First-principles data

Calculations on Co$_{2}$MnTi$_{3}$ (P4/mmm) with r²SCAN yield a DOS at the Fermi level of 0.44 per eV per atom.
With r2SCAN+rVV10, we obtain for Bi$_{2}$Ga$_{2}$Sr (P2/m) a DOS at the Fermi level of 0.009 per eV per atom.
With r²SCAN, we obtain for AgMg$_{3}$Sc (C2/m) a DOS at the Fermi level of 0.63 per eV per atom.
With r²SCAN, we obtain for Ca$_{4}$MgZn$_{5}$ (P4/mmm) a DOS at the Fermi level of 0.57 per eV per atom.
With r²SCAN, we obtain for YbZn$_{13}$ (Fm$\bar{3}$c) a DOS at the Fermi level of 0.17 per eV per atom.
With r²SCAN, we obtain for GaMg$_{3}$Rh$_{4}$ (P4/mmm) a DOS at the Fermi level of 0.38 per eV per atom.
With r2SCAN+rVV10, we obtain for Rb$_{3}$S$_{4}$Tl$_{2}$ (C2/c) a DOS at the Fermi level of 0.38 per eV per atom.
Calculations on AuBa$_{8}$Mg$_{2}$ (C2/m) with r²SCAN yield a DOS at the Fermi level of 0.81 per eV per atom.